First-principles data

magnesium titanium oxide (MgTiO₂) [#12] was studied in r2SCAN+U, where its E_form equals -2.75 eV atom⁻¹. In the lab, LiNbO3 (R3c) shows a formation enthalpy of -1338 kJ/mol. lithium niobium oxide (LiNbO₃) [#29] was studied in DFT-r2SCAN, where its E_form equals -2.78 eV atom⁻¹. Be₂GeS₄ [#82] was studied in DFT-HSE06, where its E_form equals -0.80 eV atom⁻¹. Within DFT-r2SCAN, Fe2NiBe2Ga [P4/mmm] is found to have an E_form of -0.21 eV atom⁻¹. zirconium tungsten oxide (ZrW₃O₈) [#221] was studied in r2SCAN+U, where its E_form equals -2.44 eV atom⁻¹. TiSi₅O₁₂ [#5] was studied in DFT-r2SCAN, where its E_form equals -3.04 eV atom⁻¹. Cu2Ga2Se3S [C2] was studied in DFT-r2SCAN, where its E_form equals -0.60 eV atom⁻¹. Within DFT-r2SCAN, Ti₂V₂W₂Zn intermetallic [#139] is found to have an E_form of -0.08 eV atom⁻¹. CaPd3Ti4O12 [I23] was studied in DFT-r2SCAN, where its E_form equals -2.46 eV atom⁻¹. Within DFT-r2SCAN, TiTaNb₂C₂N₂ [#166] is found to have an E_form of -0.97 eV atom⁻¹. Within r2SCAN+rVV10, BNH₂ [#51] is found to have an E_form of -0.58 eV atom⁻¹. Within optB86b-vdW, Cd(ClO₄)₂ [#164] is found to have an E_form of -0.15 eV atom⁻¹. Y2Mn2Co15 [R-3m] was studied in DFT-r2SCAN, where its E_form equals -0.11 eV atom⁻¹. Within DFT-r2SCAN, TlLa₂NbW₂O₁₂ [#15] is found to have an E_form of -2.83 eV atom⁻¹. platinum tin oxide (Pt₂SnO₆) [#6] was studied in DFT-r2SCAN, where its E_form equals -0.98 eV atom⁻¹. calcium iridium niobium oxide (Ca₂IrNbO₆) [#14] was studied in DFT-r2SCAN, where its E_form equals -2.61 eV atom⁻¹. LiPtO(AsO₄) [#2] was studied in DFT-r2SCAN, where its E_form equals -1.24 eV atom⁻¹. Within r2SCAN+U, ZnMnO3 [R-3] is found to have an E_form of -1.82 eV atom⁻¹. Pd₅Zn₂In₂ intermetallic [#164] was studied in DFT-r2SCAN, where its E_form equals -0.49 eV atom⁻¹. Cs₂Zn₂(SO₄)₃ [#198] was studied in DFT-HSE06, where its E_form equals -1.66 eV atom⁻¹. Re4Os2Ir [Cmcm] was studied in r2SCANh, where its E_form equals -0.19 eV atom⁻¹. Within DFT-HSE06, radium manganese oxide (RaMnO₃) [#194] is found to have an E_form of -2.24 eV atom⁻¹. CoBe₂ intermetallic [#189] was studied in DFT-r2SCAN, where its E_form equals -0.04 eV atom⁻¹. terbium thorium selenide (TbThSe₂) [#166] was studied in DFT-PBEsol, where its E_form equals -1.72 eV atom⁻¹. cesium copper oxide (Cs₃Cu₅O₄) [#12] was studied in DFT-PBEsol, where its E_form equals -0.80 eV atom⁻¹. Within r2SCAN+rVV10, ordered K₀.₅Na₀.₅Cu₃S₂ [#166] is found to have an E_form of -0.50 eV atom⁻¹. MgIn2GeP4 [Pmn21] was studied in DFT-r2SCAN, where its E_form equals -0.39 eV atom⁻¹. In the lab, ZnSiO3 (C2/c) shows a formation enthalpy of -1262 kJ/mol, or -2.616 eV/atom (monoclinic, 298 K). Within DFT-r2SCAN, clinopyroxene ZnSiO₃ [#15] is found to have an E_form of -2.46 eV atom⁻¹. Within DFT-r2SCAN, calcium tantalum oxide (CaTa₂O₆) [#162] is found to have an E_form of -3.25 eV atom⁻¹. Bi3PdGe2Sb3O18 [P312] was studied in r2SCAN+rVV10, where its E_form equals -1.52 eV atom⁻¹. Within DFT-r2SCAN, Ti3Nb2N4 [P-3m1] is found to have an E_form of -1.60 eV atom⁻¹. ordered Cs₀.₅Rb₁.₅SeHI [#160] was studied in r2SCAN+rVV10, where its E_form equals -1.19 eV atom⁻¹.